DFT results

crystal & symmetry & functional & result \\
\hline
monoclinic U₂Y₃O₁₀ & C2/m & DFT (r2SCAN) & min. optical phonon freq. (Γ point) 106 cm^-1 \\
tetragonal MoCdTeO₆ & P4̄2₁m & r²SCAN+D4 & min. optical phonon freq. (Γ point) 44 cm^-1; highest Γ-point phonon frequency including LO–TO splitting 979 cm^-1; out-of-plane static relative permittivity εr 7.48 \\
perovskite CrCaO₃ & - & DFT (r2SCAN) & min. optical phonon freq. (Γ point) 81 cm^-1 \\
cubic Sc₂MnO₄ & Fd3̄m & r²SCAN+U & min. optical phonon freq. (Γ point) 129 cm^-1 \\
rhombohedral CrDy₃O₆ & R3̄ & DFT (r2SCAN) & min. optical phonon freq. (Γ point) 93 cm^-1 \\
rhombohedral B₆As & R3̄m & r²SCAN+rVV10 & min. optical phonon freq. (Γ point) 238 cm^-1; highest Γ-point phonon frequency including LO–TO splitting 1026 cm^-1 \\
Mg6In2N & P4/mmm & DFT (r2SCAN) & min. optical phonon freq. (Γ point) 90 cm^-1; maximum zone-center phonon frequency without the nonanalytic correction 517 cm^-1 \\
CaAgAsO4 & Cmcm & DFT (r2SCAN) & min. optical phonon freq. (Γ point) 37 cm^-1; maximum zone-center phonon frequency without the nonanalytic correction 855 cm^-1 \\
monoclinic FeCu₁₆Sr₇O₂₄ & Cm & r²SCAN+U & min. optical phonon freq. (Γ point) 64 cm^-1 \\
orthorhombic NiTeO₃ & Pnma & r²SCAN+U & min. optical phonon freq. (Γ point) 100 cm^-1 \\
Ni-diopside (NiCaSi₂O₆) & - & r²SCAN+U & min. optical phonon freq. (Γ point) 112 cm^-1 \\
alpha-MoHg₂O₄ & - & r²SCAN+D4 & min. optical phonon freq. (Γ point) 46 cm^-1; highest Γ-point phonon frequency including LO–TO splitting 903 cm^-1; out-of-plane static relative permittivity εr 12.36 \\
fergusonite NbGdO₄ & - & DFT (r2SCAN) & min. optical phonon freq. (Γ point) 116 cm^-1 \\
BaNd2CoO5 & Immm & DFT (r2SCAN) & min. optical phonon freq. (Γ point) -83 cm^-1 \\
spessartine (Al₂Mn₃Si₃O₁₂) & - & r²SCAN+U & min. optical phonon freq. (Γ point) 103 cm^-1 \\
orthorhombic CuYBaSe₃ & Cmcm & r²SCAN+rVV10 & min. optical phonon freq. (Γ point) 51 cm^-1; highest Γ-point phonon frequency including LO–TO splitting 243 cm^-1 \\
claudetite (As₂O₃) & - & r²SCAN+rVV10 & min. optical phonon freq. (Γ point) 33 cm^-1; highest Γ-point phonon frequency including LO–TO splitting 857 cm^-1; out-of-plane static relative permittivity εr 7.06 \\
orthorhombic Mn₂Ca₃O₇ & Cmc2₁ & DFT (r2SCAN) & min. optical phonon freq. (Γ point) 120 cm^-1 \\
trigonal Bi₂Ge₂Te₅ & - & r²SCAN+rVV10 & min. optical phonon freq. (Γ point) -53 cm^-1; highest Γ-point phonon frequency including LO–TO splitting 159 cm^-1 \\
tetragonal VGdO₄ & I4₁/a & DFT (r2SCAN) & min. optical phonon freq. (Γ point) 114 cm^-1 \\